formula & symmetry & case & theory & remark & result \\
\hline
BiCuO$_{3}$ & Pnma & (001)-oriented surface, outermost layer a half layer of Bi$_{2}$Cu$_{2}$, subsurface O, 2 O, 2 O, O, Bi$_{2}$Cu$_{2}$ and O, from the bulk band edges & DFT (r2SCAN) & - & electron affinity 5.27 eV \\
double perovskite Ba2MgWO6 & Fm-3m & K on Ba's site & r²SCAN with HSE06 band edges & further charges may be stable & transition level above valence band (0/-1) 0.79 eV; transition level below conduction band (0/-1) 3.53 eV \\
HgGaSbTe & R3m & (10-11) surface, ending in Hg over Sb & r²SCAN+rVV10 & - & work function 4.02 eV \\
TaRuP & Pnma & (100)-oriented surface, outermost layer P, subsurface Ru & DFT (r2SCAN) & - & tensile surface stress averaged over directions 1.4 N/m \\
Ruddlesden-Popper Rb$_{2}$CdCl$_{4}$ & - & Ag incorporated on the Cd sublattice & r²SCAN+rVV10 with HSE06 band edges & - & zero phonon line (electron capture at charge 0) 2.71 eV; relaxation energy (electron capture at charge 0) 0.90 eV; mean phonon energy (electron capture at charge 0) 28 meV; lower bound on the Huang Rhys factor (electron capture at charge 0) 32.3; classical barrier to nonradiative capture (electron capture at charge 0) 0.91 eV; emission peak if radiative (electron capture at charge 0) 1.81 eV \\
TaVO$_{5}$ & Pnma & neutral Ta vacancy, μ_Ta at the Ta-rich limit & DFT (r2SCAN) & - & formation energy 16.14 eV \\
monoclinic Bi$_{4}$Ti$_{3}$O$_{12}$ & - & (010)-oriented surface, outermost layer 2 O, subsurface 2 O and O & DFT (r2SCAN) & - & surface energy 1.06 J/m2 \\
Ba$_{3}$ZnNb$_{2}$O$_{9}$ & P$\bar{3}$m1 & Ba-on-Zn antisite & r²SCAN with HSE06 band edges & - & transition level above valence band (+2/0) 1.50 eV; transition level below conduction band (+2/0) 2.86 eV \\
L10 MnPd & - & (101)-oriented surface, outermost layer MnPd, subsurface MnPd & DFT (r2SCAN) & - & tensile surface stress averaged over directions 1.3 N/m \\
polar orthorhombic HfO$_{2}$ & - & Zr diffusing interstitially, 2+ charge state, unpaired electrons: 2 & RPA+ on HSE06's orbitals & The search reached its limit of time before it had tried every likely hop, so a lower path is likelier than usual; r2SCAN's barrier changed by +0.51 eV from the smaller supercell to the larger, so it may not be converged in the cell's size; If the spin changes on the way, to 0 unpaired electrons, the barrier in r2SCAN could be as low as 2.00 eV; If the spin changes on the way, to 0 unpaired electrons, the barrier in HSE06 could be as low as 2.05 eV; r2SCAN's value in the smaller cell, where this and the later corrections are taken, differs from the larger cell's by 0.40 eV; this method missed its lab check & migration barrier (within the (0 1 0) plane) 2.83 eV \\
Ag$_{2}$MgF$_{8}$ & P2$_{1}$/c & (011)-oriented surface, outermost layer F, subsurface F (out of AgF), Ag (out of AgF), F and F, from the bulk band edges & DFT (r2SCAN) & - & ionization energy 9.91 eV \\
BaAs$_{2}$ & Pc & Se incorporated on the As sublattice, 2a position with (x, y, z) = (0.72, 0.15, 0.25) & hybrid DFT (HSE06) & - & transition level above valence band (+1/0) 0.71 eV; transition level below conduction band (+1/0) 0.11 eV \\
NiSnF$_{6}$ & R$\bar{3}$ & (10$\bar{1}$4)-oriented surface, outermost layer a half layer of F, subsurface a half layer of F and NiSnF$_{2}$, from the bulk band edges & hybrid DFT (HSE06) & - & electron affinity 5.14 eV \\
CoSb$_{3}$ skutterudite & - & neutral Co vacancy, μ_Co at the Co-rich limit & DFT (r2SCAN) & - & unrelaxed formation energy 2.54 eV \\
In$_{3}$AlSb$_{4}$ & I$\bar{4}$2m & neutral In vacancy, indium-rich environment, lattice site 4d at (x, y, z) = (0, 0.5, 0.25) & r²SCAN+rVV10 & - & formation energy 2.71 eV \\
AgCuGeSe$_{3}$ & Cc & (010)-oriented surface, outermost layer 2 Se, subsurface CuGe & DFT (r2SCAN) & - & tensile surface stress averaged over directions 1.0 N/m \\
CuMgVO4 & Cmcm & F on O's site, site 8g at 0.25 0.02 0.25 & r²SCAN with HSE06 band edges & further charges may be stable & unpaired electrons (charge +1) 0.00; unpaired electrons (charge 0) 1 \\
chalcopyrite AgAlTe$_{2}$ & - & neutral Te vacancy, μ_Te at the Te-rich limit & r²SCAN+rVV10 & - & formation energy 2.74 eV \\
Bi$_{2}$P$_{4}$O$_{13}$ & C2/c & (20$\bar{1}$)-oriented surface, outermost layer O, subsurface O and 2 O, from the bulk band edges & hybrid DFT (HSE06) & - & electron affinity 3.18 eV \\
K$_{3}$Sn$_{5}$Cl$_{3}$F$_{10}$ & Cmcm & - & hybrid DFT (HSE06) & - & theoretical layer band gap 4.18 eV \\
AgAlSe$_{2}$ & R$\bar{3}$m & (01$\bar{1}$8)-oriented surface, outermost layer Se, subsurface AgAl, from the bulk band edges & DFT (r2SCAN) & - & electron affinity 4.93 eV \\
BiFe(SeO$_{3}$)$_{3}$ & P2$_{1}$2$_{1}$2$_{1}$ & (001)-oriented surface, outermost layer Se, subsurface O, from the bulk band edges & r²SCAN+U & - & ionization energy 6.80 eV \\
NbP$_{2}$ & C2/m & (20$\bar{1}$)-oriented surface, outermost layer P, subsurface P and Nb & DFT (r2SCAN) & - & outer atoms move out from slab middle (P) -0.06 Å \\
MgCd$_{4}$Te$_{5}$ & R3m & F incorporated on the Te sublattice, 3a position with (x, y, z) = (0, 0, 0.35) & r²SCAN+rVV10 with HSE06 band edges & - & transition level above valence band (+1/-1) 1.30 eV; transition level below conduction band (+1/-1) 0.49 eV \\